Si (001) (2×1 phase, H-capped elsewhere), band of the antisymmetric deformation of GeH3 bonded to Ge (4 modes per cell) at the reacting site after the step Ge2H6(g) → GeH3* + GeH3* (at neighbouring atoms of two dimers in one row (bare Ge and bare Ge)), simulation cell of 2.4 nm²; r2SCAN+rVV10 (remark: the product may have lower forms); harmonic wave number of the lowest-energy mode in the band 867 cm-1; highest harmonic frequency in the band 882 cm-1; band position in the harmonic approximation with the electric vector perpendicular to the surface 881 cm-1; IR frequency in the harmonic approximation, with the E-field along the surface 873 cm-1
a-SiO$_{2}$ (4.1 OH/nm²), band of the umbrella of CH3 bonded to Si (2 modes per cell) at the reacting site after the step O-H* + SiMe3(NMe2) → O-SiMe2(NMe2)* + CH4, simulation cell of 1.5 nm²; r2SCAN+rVV10 (remark: such values missed their lab check in r2SCAN+rVV10; one small patch, and a learned potential made the glass; noisy force constants; the product may have lower forms); harmonic wave number of the lowest-energy mode in the band 1276 cm-1; highest harmonic frequency in the band 1292 cm-1
(0001)-oriented β-Si$_{3}$N$_{4}$ with 6.0 NH$_{2}$ and 6.0 NH surface species per nm², band of the antisymmetric Mo-F stretch of F bonded to Mo (mixed with the motion of the slab's own bonds; the higher in wavenumber of 2 such; 2 modes per cell) at the reacting site after the step N-MoF5* + NH3 → N-MoF4(NH2)* + HF (earlier: MoF6 binds at N-H and loses F as HF; one surface proton had also moved), simulation cell of 1.5 nm²; r2SCAN+rVV10 (remark: such values missed their lab check in r2SCAN+rVV10; the product may have lower forms; less sure, as it couples to atoms that were held); harmonic wave number of the lowest-energy mode in the band 539 cm-1; highest harmonic frequency in the band 569 cm-1; band position in the harmonic approximation with the electric vector perpendicular to the surface 539 cm-1; IR frequency in the harmonic approximation, with the E-field along the surface 553 cm-1